Simulation summary

| compound | system | functional | remark | site-averaged oxygen K-edge X-ray absorption onset for the 4 atoms bound to 1 indium and 2 gallium (taken at 0.25 Mb after 1 eV broadening and calibration to the experimental peak of ZnO) [eV] | mean O K-edge absorption onset over the 8 sites bonded to 1 In, 1 Ga and 1 Zn (cross-section threshold 0.25 Mb, 1 eV broadening, calibrated to the measured ZnO peak) [eV] | site-averaged oxygen K-edge X-ray absorption onset for the 3 atoms bound to 1 indium and 2 zinc (taken at 0.25 Mb after 1 eV broadening and calibration to the experimental peak of ZnO) [eV] | normalized first moment of the O K-edge absorption spectrum over 528–548 eV (1 eV broadening, calibrated to the measured ZnO peak, 32-site average) [eV] | lowest O K-edge XAS centroid among 32 sites (528–548 eV window, 1 eV broadening, aligned to the experimental peak of ZnO) [eV] | centre of gravity of the oxygen K-edge X-ray absorption from 528 to 548 eV, with 1 eV broadening and the energy scale set by the measured ZnO peak, largest of 32 site values [eV] |
|---|---|---|---|---|---|---|---|---|---|
| low-density non-crystalline InGaZnO₄ (mass density 4.75 g/cm³) | random O atom, free of defects | r²SCAN with a full core hole | such values missed their lab check; a learned potential made the glass | 532.39 | 531.66 | 531.57 | 538.50 | 538.02 | 538.88 |